First-principles data

bcc W Σ3 (112)[11̄0] symmetric tilt grain boundary containing Ta solute, solute concentration at the boundary of 1 atom/0.74 nm² | r2SCAN (remark: this method missed its lab check) | energy change on moving the solute from a substitutional site in bulk W to the most stable segregation site: 0.02 eV